DFT results

Within r²SCAN+D3(BJ)-ATM, C₄Ta₂WZr (R3m) is found to have a formation energy of -0.63 eV/atom.